Calculated properties

Ta3Pd (space group Pm-3n), Zn substituting for Pd, 1 in 8 | DFT-r2SCAN | density of states within about 0.4 eV of the Fermi level: 0.897 states/eV per atom
triclinic ordered InP$_{0.75}$Sb$_{0.25}$ (space group P1, triclinic), Pb-for-In substitution (site 1 of 8), 1 in 16 | DFT-HSE06 (remark: doubtful: it includes the strain energy of another functional's geometry) | substitution energy: 1.44 eV
SrRh4Ga6 (space group P-6m2) | MS-B86bl | density of states within about 0.4 eV of the Fermi level: 0.415 states/eV per atom
rhombohedral ordered Ag$_3$In$_{0.5}$Al$_{0.5}$ (space group R$\bar{3}$, rhombohedral) | optB86b-vdW | calculated band gap: 0.00 eV